Compound	System	Method	Remark	Result
H at an interstitial site in amorphous In-Ga-Zn oxide (In:Ga:Zn = 1:3:2 at. ratio)	avg. over sites	DD-PBE0 + transition-state theory with r2SCAN prefactors	a learned potential made the glass; not checked against measurements; in r2SCAN it would probably ionise first at some sites; a larger cell would probably lower r2SCAN's barrier at some sites	log10 of the lowest-barrier hop's rate per second (charge -1, from H on metal to a hydroxyl, at 100 °C) -1.5; log10 of the lowest-barrier hop's rate per second (charge -1, from H on metal to a hydroxyl, at 250 °C) 2.7; log10 of the lowest-barrier hop's rate per second (charge -1, from H on metal to a hydroxyl, at 400 °C) 5.0
an O vacancy holding one H in amorphous InGaZnO4	mean over sites	HISS + transition-state theory with r2SCAN prefactors	a learned potential made the glass; not checked against measurements; in r2SCAN it would probably ionise first at some sites	log10 of the lowest-barrier hop's rate per second (charge +1, H moves among the metals, at 100 °C) -13.6; log10 of the lowest-barrier hop's rate per second (charge +1, H moves among the metals, at 250 °C) -5.9; log10 of the lowest-barrier hop's rate per second (charge +1, H moves among the metals, at 400 °C) -1.6